Computed values

Crystal & Space group & Functional & Average high-frequency dielectric constant & n∞ (orientational average) \\
\hline
BaSrB2S5 & #1 & DFT-r2SCAN & 3.868 & 1.967 \\